At the r2SCAN level, a neutral O vacancy in Y5Ge2O12 [C2/m] (site 8j at 0.16 0.26 0.58, O-rich) shows a formation enthalpy of -0.3 eV.
At the r2SCAN level, a neutral vacancy on the scandium sublattice in Y7ScO12 [#15] (in the scandium-rich limit) shows a formation enthalpy of 14.2 eV.